Computed values

TASK gives an O vacancy with 2 N in place of 2 O beside it near the interface of amorphous Al2O3 on amorphous InGaZnO4 (1.5 Å into the amorphous InGaZnO4 from interface 1) (remark: one site in one model; shallow levels aren't counted) an equilibrium charge state for E$_{F}$ = E$_{VBM}$ of a-InGaZnO$_{4}$ of 3 e and a most stable charge state when E$_{F}$ lies at the CBM of a-InGaZnO$_{4}$ of 0.00 e.
r2SCAN meta-GGA gives near-interfacial V_O defect with one Se atom added, a-SiO$_{2}$ on a-InGaZnO$_{4}$, model #2 (0.5 Å into the amorphous InGaZnO4 from interface 1) (remark: one site in one model; shallow levels aren't counted; includes a wider rearrangement of the stack) an equilibrium charge state for E$_{F}$ = E$_{VBM}$ of a-InGaZnO$_{4}$ of 2 e and a most stable charge state when E$_{F}$ lies at the CBM of a-InGaZnO$_{4}$ of 0.00 e.
HSE06 hybrid DFT predicts that an O vacancy with added 2 F near the interface of amorphous HfO2 on amorphous InGaZnO4 (0.0 Å into the amorphous HfO2 from interface 1) (remark: one site in one model; shallow levels aren't counted; includes a wider rearrangement of the stack) has an equilibrium charge state for E$_{F}$ = E$_{VBM}$ of a-InGaZnO$_{4}$ of 2 e and a most stable charge state when E$_{F}$ lies at the CBM of a-InGaZnO$_{4}$ of 0.00 e.